First-principles data

When Ta2WSi6 (space group C222) is calculated with PBEsol, the near-Fermi-level density of states (DOS, window half-width ≈ 0.2 eV) is 0.288 states/eV per atom.

We ran PBE on PtCu2 (space group P-3m1) (+1.5% biaxial strain in the (0001) plane) and found that its near-Fermi-level density of states (DOS, window half-width ≈ 0.2 eV) is 0.387 states/eV per atom, its average electron speed at the Fermi level is 7.837 10⁵ m/s, its E(ε) − E(0) is 5.883 meV/atom and its mean in-plane normal stress in the tension-positive convention is 4.495 GPa.

We ran r²SCAN on IrCoNi2Si4 (space group Pm) and found that its near-Fermi-level density of states (DOS, window half-width ≈ 0.2 eV) is 0.332 states/eV per atom.

When Fe4Co3Ni (space group Cmmm) ([100], [010] shear strain component = +1.5%) is calculated with PBEsol, the near-Fermi-level density of states (DOS, window half-width ≈ 0.2 eV) is 1.019 states/eV per atom, the spin polarization near the Fermi level is -72.28 %, the maximum local spin moment is 2.684 μ_B, the E(ε) − E(0) is 0.994 meV/atom and the τ is 1.943 GPa.

We ran PBEsol on AgCu5Sn2 (space group Pmm2) (biaxially strained by +0.8% in the (001) plane) and found that its near-Fermi-level density of states (DOS, window half-width ≈ 0.2 eV) is 0.245 states/eV per atom and its mean in-plane normal stress in the tension-positive convention is 1.257 GPa.

We ran PBE on niobium carbide (space group P-6m2) and found that its near-Fermi-level density of states (DOS, window half-width ≈ 0.2 eV) is 0.822 states/eV per atom and its average electron speed at the Fermi level is 3.637 10⁵ m/s.

When Ti2InN (space group P6_3/mmc) (at 6 GPa) is calculated with PW91, the near-Fermi-level density of states (DOS, window half-width ≈ 0.2 eV) is 0.508 states/eV per atom.

When a two-dimensional structure of HfPbSe2Te2 is calculated with rSCAN, the near-Fermi-level density of states (DOS, window half-width ≈ 0.2 eV) is 0.369 states/eV per atom.